Relaxed structures from a DFT study of NH3 adsorbed on Mo(110) precovered with 3.6 PF3 per nm²

They can include metastable forms and reference structures, such as a clean host or a free molecule. Learned potentials proposed many of the starting structures, and made any amorphous part.

A slab (F12H3Mo64NP4), relaxed in rev-vdW-DF2 with the first 32 atoms held:
84
Lattice="10.9074 0 0 -3.6358 10.2836 0 0 0 22.5" pbc="T T F"
Mo 0 0 6
Mo 2.727 0 6
Mo 5.454 0 6
Mo 8.181 0 6
Mo -0.909 2.571 6
Mo 1.818 2.571 6
Mo 4.545 2.571 6
Mo 7.272 2.571 6
Mo -1.818 5.142 6
Mo 0.909 5.142 6
Mo 3.636 5.142 6
Mo 6.363 5.142 6
Mo -2.727 7.713 6
Mo 0 7.713 6
Mo 2.727 7.713 6
Mo 5.454 7.713 6
Mo 0.909 1.285 8.226
Mo 3.636 1.285 8.226
Mo 6.363 1.285 8.226
Mo 9.089 1.285 8.226
Mo 0 3.856 8.226
Mo 2.727 3.856 8.226
Mo 5.454 3.856 8.226
Mo 8.181 3.856 8.226
Mo -0.909 6.427 8.226
Mo 1.818 6.427 8.226
Mo 4.545 6.427 8.226
Mo 7.272 6.427 8.226
Mo -1.818 8.998 8.226
Mo 0.909 8.998 8.226
Mo 3.636 8.998 8.226
Mo 6.363 8.998 8.226
Mo -0.904 2.584 10.425
Mo 1.791 2.568 10.448
Mo 6.353 5.125 10.45
Mo 5.46 0.016 10.456
Mo 4.531 2.571 10.482
Mo 7.284 2.564 10.477
Mo -1.812 5.128 10.499
Mo 0.918 5.148 10.463
Mo 3.642 5.165 10.457
Mo -2.719 7.736 10.451
Mo -0.003 7.692 10.453
Mo 2.725 7.717 10.477
Mo 5.46 7.71 10.473
Mo -0.894 10.281 10.481
Mo 4.538 10.264 10.456
Mo 7.265 10.28 10.465
Mo 0.899 1.297 12.58
Mo 3.606 1.313 12.624
Mo 6.345 1.282 12.603
Mo 8.188 3.83 12.615
Mo 5.473 3.851 12.589
Mo -0.856 6.408 12.592
Mo 1.801 6.442 12.637
Mo 4.541 6.437 12.635
Mo 7.263 6.451 12.641
Mo -1.859 9.021 12.602
Mo 3.647 8.984 12.608
Mo 6.373 9.001 12.644
Mo 9.081 1.219 12.652
Mo 2.727 3.939 12.656
Mo 0.919 8.973 12.658
Mo 0 3.814 12.753
P 3.632 4.505 14.702
P 8.253 0.824 14.777
P 7.849 5.944 14.819
P 0.214 9.547 14.793
N -0.012 3.766 15.023
F 4.109 6.034 15.107
F 3.734 0.845 15.202
F 6.751 1.354 15.19
F 5.006 3.84 15.284
F 7.979 4.371 15.266
F -1.282 9.192 15.313
H -0.687 3.09 15.396
H 0.916 3.51 15.376
H -0.236 4.68 15.431
F -1.6 6.331 15.441
F 4.391 9.657 15.437
F 8.948 1.467 16.085
F 2.829 4.293 16.091
F 7.039 6.383 16.109
F 0.942 9.11 16.132

A slab (F12H3Mo64NP4), relaxed in rev-vdW-DF2 with the first 32 atoms held:
84
Lattice="10.9074 0 0 -3.6358 10.2836 0 0 0 22.5" pbc="T T F"
Mo 0 0 6
Mo 2.727 0 6
Mo 5.454 0 6
Mo 8.181 0 6
Mo -0.909 2.571 6
Mo 1.818 2.571 6
Mo 4.545 2.571 6
Mo 7.272 2.571 6
Mo -1.818 5.142 6
Mo 0.909 5.142 6
Mo 3.636 5.142 6
Mo 6.363 5.142 6
Mo -2.727 7.713 6
Mo 0 7.713 6
Mo 2.727 7.713 6
Mo 5.454 7.713 6
Mo 0.909 1.285 8.226
Mo 3.636 1.285 8.226
Mo 6.363 1.285 8.226
Mo 9.089 1.285 8.226
Mo 0 3.856 8.226
Mo 2.727 3.856 8.226
Mo 5.454 3.856 8.226
Mo 8.181 3.856 8.226
Mo -0.909 6.427 8.226
Mo 1.818 6.427 8.226
Mo 4.545 6.427 8.226
Mo 7.272 6.427 8.226
Mo -1.818 8.998 8.226
Mo 0.909 8.998 8.226
Mo 3.636 8.998 8.226
Mo 6.363 8.998 8.226
Mo 5.458 0.018 10.444
Mo -0.899 2.583 10.425
Mo 6.36 5.12 10.441
Mo 3.644 5.164 10.449
Mo -2.712 7.726 10.447
Mo 10.898 0.003 10.469
Mo 1.787 2.57 10.459
Mo 4.529 2.574 10.484
Mo 7.28 2.568 10.477
Mo -1.807 5.129 10.498
Mo 0.916 5.148 10.479
Mo -0.003 7.696 10.457
Mo 2.726 7.719 10.468
Mo 5.462 7.708 10.469
Mo -0.901 10.282 10.48
Mo 4.534 10.268 10.457
Mo 0.873 1.287 12.586
Mo 3.627 1.256 12.624
Mo 6.317 1.264 12.617
Mo 8.171 3.833 12.599
Mo 5.481 3.852 12.602
Mo -0.887 6.438 12.631
Mo 1.849 6.435 12.623
Mo 4.526 6.439 12.595
Mo 7.271 6.419 12.639
Mo -1.835 9.017 12.591
Mo 3.638 8.975 12.599
Mo 6.382 8.995 12.626
Mo 9.071 1.229 12.657
Mo 2.697 3.89 12.652
Mo 0.875 8.944 12.675
Mo -0.024 3.825 12.756
P 8.264 0.845 14.796
P 3.465 3.362 14.77
P 0.39 8.203 14.818
N -0.257 3.949 15.023
P 6.976 6.571 14.961
F -0.573 6.844 15.066
F 6.735 1.304 15.194
F 3.535 1.817 15.273
F 4.973 3.713 15.258
H -1.033 4.543 15.339
H -0.424 3.017 15.416
H 0.598 4.323 15.451
F 4.48 9.685 15.481
F 5.524 6.505 15.625
F 7.481 7.837 15.782
F 7.64 5.471 15.926
F 1.499 7.686 15.852
F -0.415 9.065 15.893
F 8.922 1.552 16.088
F 2.763 3.899 16.11

A slab (F12H3Mo64NP4), relaxed in rev-vdW-DF2 with the first 32 atoms held:
84
Lattice="10.9074 0 0 -3.6358 10.2836 0 0 0 22.5" pbc="T T F"
Mo 0 0 6
Mo 2.727 0 6
Mo 5.454 0 6
Mo 8.181 0 6
Mo -0.909 2.571 6
Mo 1.818 2.571 6
Mo 4.545 2.571 6
Mo 7.272 2.571 6
Mo -1.818 5.142 6
Mo 0.909 5.142 6
Mo 3.636 5.142 6
Mo 6.363 5.142 6
Mo -2.727 7.713 6
Mo 0 7.713 6
Mo 2.727 7.713 6
Mo 5.454 7.713 6
Mo 0.909 1.285 8.226
Mo 3.636 1.285 8.226
Mo 6.363 1.285 8.226
Mo 9.089 1.285 8.226
Mo 0 3.856 8.226
Mo 2.727 3.856 8.226
Mo 5.454 3.856 8.226
Mo 8.181 3.856 8.226
Mo -0.909 6.427 8.226
Mo 1.818 6.427 8.226
Mo 4.545 6.427 8.226
Mo 7.272 6.427 8.226
Mo -1.818 8.998 8.226
Mo 0.909 8.998 8.226
Mo 3.636 8.998 8.226
Mo 6.363 8.998 8.226
Mo 1.803 2.558 10.447
Mo 6.355 5.12 10.449
Mo 3.638 5.163 10.442
Mo -0.01 7.7 10.425
Mo 4.541 10.266 10.444
Mo 5.464 0.016 10.457
Mo 10.899 0.002 10.48
Mo -0.906 2.588 10.457
Mo 4.537 2.576 10.469
Mo 7.273 2.565 10.468
Mo 9.082 5.136 10.479
Mo 0.898 5.155 10.498
Mo -2.696 7.714 10.459
Mo 2.718 7.716 10.477
Mo 5.469 7.71 10.484
Mo -0.9 10.281 10.469
Mo 0.926 1.267 12.59
Mo 3.617 1.288 12.625
Mo 6.36 1.308 12.6
Mo -0.022 3.846 12.632
Mo 5.473 3.845 12.596
Mo 8.15 3.848 12.623
Mo 2.728 3.866 12.639
Mo 4.517 6.432 12.601
Mo 1.828 6.45 12.599
Mo -1.781 8.996 12.586
Mo 3.68 9.02 12.617
Mo 6.371 9.028 12.624
Mo 9.123 1.34 12.675
Mo 7.302 6.394 12.652
Mo 0.928 9.055 12.657
Mo -0.886 6.459 12.757
P 9.613 2.082 14.817
P 6.535 6.927 14.769
P 1.735 9.442 14.795
P 3.04 3.711 14.958
N -0.651 6.334 15.023
F -0.33 3.441 15.063
F 3.263 8.98 15.195
H 0.123 5.738 15.338
F 5.031 6.574 15.263
F 6.463 8.475 15.265
H -0.479 7.267 15.415
F 5.523 0.604 15.476
H -1.507 5.965 15.453
F 4.498 3.777 15.611
F 2.542 2.444 15.782
F 10.421 1.22 15.89
F 8.507 2.599 15.854
F 2.384 4.81 15.929
F 7.243 6.399 16.11
F 1.074 8.741 16.088

A slab (F12H3Mo64NP4), relaxed in rev-vdW-DF2 with the first 32 atoms held:
84
Lattice="10.9074 0 0 -3.6358 10.2836 0 0 0 22.5" pbc="T T F"
Mo 0 0 6
Mo 2.727 0 6
Mo 5.454 0 6
Mo 8.181 0 6
Mo -0.909 2.571 6
Mo 1.818 2.571 6
Mo 4.545 2.571 6
Mo 7.272 2.571 6
Mo -1.818 5.142 6
Mo 0.909 5.142 6
Mo 3.636 5.142 6
Mo 6.363 5.142 6
Mo -2.727 7.713 6
Mo 0 7.713 6
Mo 2.727 7.713 6
Mo 5.454 7.713 6
Mo 0.909 1.285 8.226
Mo 3.636 1.285 8.226
Mo 6.363 1.285 8.226
Mo 9.089 1.285 8.226
Mo 0 3.856 8.226
Mo 2.727 3.856 8.226
Mo 5.454 3.856 8.226
Mo 8.181 3.856 8.226
Mo -0.909 6.427 8.226
Mo 1.818 6.427 8.226
Mo 4.545 6.427 8.226
Mo 7.272 6.427 8.226
Mo -1.818 8.998 8.226
Mo 0.909 8.998 8.226
Mo 3.636 8.998 8.226
Mo 6.363 8.998 8.226
Mo 5.457 0.017 10.444
Mo -0.898 2.583 10.425
Mo 6.361 5.12 10.441
Mo 3.644 5.164 10.449
Mo -2.712 7.726 10.447
Mo 10.898 0.003 10.469
Mo 1.788 2.57 10.459
Mo 4.529 2.574 10.483
Mo 7.28 2.568 10.477
Mo -1.807 5.129 10.498
Mo 0.917 5.148 10.479
Mo -0.004 7.696 10.457
Mo 2.726 7.719 10.468
Mo 5.462 7.707 10.469
Mo -0.9 10.281 10.48
Mo 4.534 10.268 10.458
Mo 0.873 1.288 12.586
Mo 3.628 1.256 12.624
Mo 6.317 1.264 12.617
Mo 8.171 3.833 12.599
Mo 5.482 3.852 12.602
Mo -0.887 6.437 12.631
Mo 1.85 6.434 12.623
Mo 4.526 6.439 12.595
Mo 7.27 6.419 12.639
Mo -1.834 9.016 12.591
Mo 3.638 8.975 12.599
Mo 6.383 8.995 12.626
Mo 9.071 1.229 12.657
Mo 2.697 3.889 12.651
Mo 0.874 8.945 12.676
Mo -0.023 3.825 12.757
P 8.264 0.845 14.796
P 3.465 3.361 14.77
P 0.412 8.181 14.815
N -0.256 3.95 15.023
P 6.978 6.572 14.961
F -0.585 6.847 15.064
F 6.735 1.304 15.194
F 3.537 1.817 15.272
F 4.972 3.715 15.258
H -1.032 4.544 15.339
H -0.423 3.018 15.418
H 0.599 4.325 15.451
F 4.479 9.684 15.48
F 5.526 6.509 15.626
F 1.526 7.612 15.819
F 7.486 7.838 15.782
F 7.641 5.472 15.926
F -0.342 9.049 15.921
F 8.922 1.551 16.087
F 2.762 3.896 16.109

A slab (F12H3Mo64NP4), relaxed in rev-vdW-DF2 with the first 32 atoms held:
84
Lattice="10.9074 0 0 -3.6358 10.2836 0 0 0 22.5" pbc="T T F"
Mo 0 0 6
Mo 2.727 0 6
Mo 5.454 0 6
Mo 8.181 0 6
Mo -0.909 2.571 6
Mo 1.818 2.571 6
Mo 4.545 2.571 6
Mo 7.272 2.571 6
Mo -1.818 5.142 6
Mo 0.909 5.142 6
Mo 3.636 5.142 6
Mo 6.363 5.142 6
Mo -2.727 7.713 6
Mo 0 7.713 6
Mo 2.727 7.713 6
Mo 5.454 7.713 6
Mo 0.909 1.285 8.226
Mo 3.636 1.285 8.226
Mo 6.363 1.285 8.226
Mo 9.089 1.285 8.226
Mo 0 3.856 8.226
Mo 2.727 3.856 8.226
Mo 5.454 3.856 8.226
Mo 8.181 3.856 8.226
Mo -0.909 6.427 8.226
Mo 1.818 6.427 8.226
Mo 4.545 6.427 8.226
Mo 7.272 6.427 8.226
Mo -1.818 8.998 8.226
Mo 0.909 8.998 8.226
Mo 3.636 8.998 8.226
Mo 6.363 8.998 8.226
Mo 5.457 0.018 10.444
Mo -0.898 2.583 10.425
Mo 6.36 5.12 10.441
Mo 3.644 5.164 10.448
Mo -2.712 7.726 10.447
Mo 10.899 0.003 10.47
Mo 1.788 2.57 10.459
Mo 4.529 2.574 10.483
Mo 7.281 2.568 10.477
Mo -1.807 5.129 10.498
Mo 0.917 5.148 10.48
Mo -0.004 7.696 10.457
Mo 2.726 7.719 10.468
Mo 5.462 7.708 10.469
Mo -0.901 10.281 10.48
Mo 4.534 10.268 10.458
Mo 0.872 1.288 12.587
Mo 3.628 1.256 12.625
Mo 6.316 1.265 12.618
Mo 8.171 3.834 12.599
Mo 5.482 3.853 12.602
Mo -0.887 6.438 12.631
Mo 1.85 6.433 12.622
Mo 4.526 6.439 12.594
Mo 7.27 6.42 12.639
Mo -1.834 9.017 12.592
Mo 3.637 8.975 12.599
Mo 6.383 8.996 12.626
Mo 9.071 1.229 12.657
Mo 2.698 3.888 12.651
Mo 0.873 8.946 12.676
Mo -0.023 3.826 12.757
P 8.263 0.846 14.795
P 3.464 3.361 14.77
P 0.437 8.159 14.812
N -0.255 3.952 15.024
P 6.988 6.575 14.962
F -0.594 6.85 15.062
F 6.732 1.303 15.189
F 3.538 1.815 15.271
F 4.97 3.717 15.26
H -1.034 4.542 15.339
H -0.417 3.019 15.419
H 0.598 4.33 15.451
F 4.477 9.685 15.481
F 5.539 6.511 15.634
F 1.555 7.535 15.781
F 7.5 7.841 15.779
F 7.655 5.474 15.924
F -0.264 9.029 15.949
F 8.917 1.554 16.088
F 2.759 3.893 16.109
